First-principles data

When a vacancy on the oxygen sublattice (VO) in orthorhombic Ba₂SiO₄ (Pnma) (4c position, (x, y, z) = (0.49, 0.25, 0.58)) is calculated with r2SCAN with HSE06 band edges (remark: further charges may be stable; From another starting structure this defect rearranged the whole cell, so a lower form exists, its energies are upper limits, and its levels may be wrong), the number of unpaired electrons per defect of charge +2 is 0.00, the number of unpaired electrons per defect of charge +1 is 1, the number of unpaired electrons per defect of charge 0 is 0.00, the number of unpaired electrons per defect of charge -1 is 1 and the number of unpaired electrons per defect of charge -2 is 2.
When the germanium–germanium complex (GeSi–GeSi) in α-quartz SiO₂ is calculated with PBE0 (remark: Ge_Si–Ge_Si(-2) has rearranged away from the named sites; some electrons of Ge_Si–Ge_Si(-2) may be the host's own; the host may rearrange around Ge_Si–Ge_Si(-2)), the (0/2−) transition level above the valence band is 7.41 eV.